{"compound": "alpha-quartz GeO2", "space_group": "P3121", "system": "F on O's site", "method": "r2SCAN with HSE06 band edges", "spectral width of the emission at T = 300 K (h⁺ capture, initial q = -1) [eV]": 0.83}
{"compound": "hexagonal YIr3B2", "space_group": "P6/mmm", "method": "DFT (r2SCAN)", "nearest-neighbour bond length d(Ir–B) [Å]": 2.22, "dNN(Y–Y) [Å]": 3.12}